DFT results

Task: estimate the HSE06 result for BiCuO<sub>2</sub> (P2<sub>1</sub>/m).
Answer: calculated direct gap E<sub>g</sub>^dir 2.24 eV

Q: What does HSE06 give for AlTaO<sub>4</sub> (aluminum tantalate) (Cmmm)?
A: The calculated direct gap E<sub>g</sub>^dir is 3.49 eV.

Q: What does HSE06 give for Hg<sub>2</sub>SnF<sub>6</sub> (I4/mmm)?
A: The calculated direct gap E<sub>g</sub>^dir is 2.81 eV.

Q: What does r2SCAN give for sulvanite-type copper tantalum selenide?
A: The calculated direct gap E<sub>g</sub>^dir is 2.23 eV.